Simulation summary

HISS gives P on Ge's site next to a vacancy of Ge in diamond-cubic Ge (Fd-3m) (net spin 1 μB at charge -2 and 0 μB at charge -3) (remark: such values missed their lab check) a relaxation energy in charge state -2, from the equilibrium geometry of charge state -3 of 0.11 eV, a Huang–Rhys S of the final charge state -2 after a vertical transition at the geometry of charge state -3 of 9.1, an effective vibrational quantum ħΩ at charge -2 along the generalized coordinate Q between charge states -2 and -3 of 12 meV, a relaxation energy in charge state -3, from the equilibrium geometry of charge state -2 of 0.13 eV, a Huang–Rhys S of the final charge state -3 after a vertical transition at the geometry of charge state -2 of 11 and an effective vibrational quantum ħΩ at charge -3 along the generalized coordinate Q between charge states -2 and -3 of 12 meV.
r²SCAN predicts that a nearest-neighbor Fe_Ga–Hᵢ pair in β-gallium(III) oxide (C2/m) (6-coordinate Ga site, mean Ga–O bond length 2.00 Å, spin-only moments 5 μB (charge +1) and 4 μB (charge 0), charge +1 in a higher-lying local minimum) (remark: such values missed their lab check) has a relaxation energy in charge state +1, from the equilibrium geometry of charge state 0 of 0.88 eV, a Huang–Rhys S of the final charge state +1 after a vertical transition at the geometry of charge state 0 of 18, an effective vibrational quantum ħΩ at charge +1 along the generalized coordinate Q between charge states +1 and 0 of 42 meV and an effective vibrational quantum ħΩ at charge 0 along the generalized coordinate Q between charge states +1 and 0 of 38 meV.